Calculations on the metathesis reaction MoF6 + AlCl3 → MoClF5 + AlCl2F in the gas phase with transition-state theory with Eckart tunneling on ωB97M-V//ωB97X-D3(BJ) (ωB97X-V for some structures) (remark: not checked against measurements; overstated, as the saddle lies below the reactants) yield a decadic logarithm of the fraction of reactive collisions in the infinite-pressure limit at 100 °C of -4.9, a decadic logarithm of the fraction of reactive collisions in the infinite-pressure limit at 200 °C of -4.9, a decadic logarithm of the fraction of reactive collisions in the infinite-pressure limit at 300 °C of -4.9 and a decadic logarithm of the fraction of reactive collisions in the infinite-pressure limit at 400 °C of -4.9.